DFT results

r2SCAN run on GaAl2AsSb2 (Cm), (010) surface, 8.5 Å film finished: surface energy γ = 0.65 J/m2
r2SCAN+SOC run on tetragonal ordered Zr2Ge0.5Si0.5 (1 0 1) (P4/mcc), 4.1 Å thin film (remark: doubtful: it includes the strain energy of another functional's geometry) finished: surface energy γ = 1.98 J/m2
HSE06 run on tetragonal MgMnCu2S4 (1 0 0) (I-42m), 8.0 Å thin film (remark: doubtful: it includes the strain energy of another functional's geometry) finished: surface energy γ = 0.81 J/m2
PET-OMat-S (machine-learned potential) run on orthorhombic CoNi3 (1 0 0) (Imm2), 4.9 Å thin film finished: surface energy γ = 2.46 J/m2
HSE06 run on tetragonal ZnTe (1 0 0) (P42/mnm), 7.4 Å thin film finished: surface energy γ = 0.11 J/m2 [measured: ZnTe (F-43m): surface energy = 0.56 J/m² ((110) face, fracture energy, fracture experiments)]
r2SCAN+SOC run on michenerite (PdBiTe), (0 0 1) surface plane, 10.0 Å thin film (remark: doubtful: it includes the strain energy of another functional's geometry) finished: surface energy γ = 0.41 J/m2
PBEsol run on tetragonal SrIr4In6 (0 0 1) (I-42m), 10.0 Å thin film finished: surface energy γ = 1.43 J/m2
r2SCAN+D3(BJ)-ATM+SOC run on monoclinic BaAu4As2 (1 0 0) (C2/m), 8.0 Å thin film (remark: doubtful: it includes the strain energy of another functional's geometry) finished: surface energy γ = 0.53 J/m2
r2SCAN+SOC run on cubic SrAuP (0 0 1) (P213), 6.5 Å thin film (remark: doubtful: it includes the strain energy of another functional's geometry) finished: surface energy γ = 0.77 J/m2
PBEsol run on tetragonal HfO2 (1 0 0) (P42/nmc), 3.6 Å thin film (remark: doubtful: the cells may differ in a second way, such as a distortion that only some of them made, so their differences needn't come from the stated change) finished: surface energy γ = 1.04 J/m2
MACE-MPA-0 (machine-learned potential) run on tetragonal AcZnAsO (1 0 0) (P4/nmm), 4.1 Å thin film finished: surface energy γ = 0.72 J/m2
SG4 run on tetragonal FrLiZnPo2 (1 0 0) (I-4m2), 4.6 Å thin film (remark: doubtful: it includes the strain energy of another functional's geometry) finished: surface energy γ = 0.22 J/m2